Compound	Symmetry	Method	Result
Co-Rh-Ir compound Co2RhIr9	P4/mmm	r2SCAN	avg. Bader vol. (Co) 9.3 Å3; avg. Bader vol. (Rh) 12.5 Å3; avg. Bader vol. (Ir) 14.8 Å3
magnesium vanadium iodide (Mg3VI8)	R-3m	r2SCAN+U+rVV10	mean V spin moment together with the spin it induces in its surroundings 3 μB
C16H14O4S	P-1	HSE06	calculated energy gap 3.93 eV
calcium bismuth selenide (Ca2Bi2Se5)	P-3m1	r2SCAN+rVV10	11 component of the elastic stiffness tensor in Voigt notation 89.0 GPa; 12 component of the elastic stiffness tensor in Voigt notation 24.4 GPa; 13 component of the elastic stiffness tensor in Voigt notation 22.4 GPa; 33 component of the elastic stiffness tensor in Voigt notation 46.7 GPa; 44 component of the elastic stiffness tensor in Voigt notation 23.3 GPa; 14 component of the elastic stiffness tensor in Voigt notation -9.8 GPa